Simulation summary

- tetragonal Rb2SrHfO4 (I-4): r2SCAN, of the electrons alone, at long wavelengths refraction index 1.668, birefringence δ 0.022
- monoclinic Na3AuHg2Pb2 (C2/m): r2SCAN cell volume per atom 26.6 Å3/atom
- SnO (Pmc21): optB86b-vdW density ρ 5.88 g/cc; vs experiment: SnO (tetragonal, P4/nmm): density 6.446 g/cm³ (273 K)
- monoclinic LaCdI5 (C2/m): r2SCAN electron effective mass m* 1.18 mₑ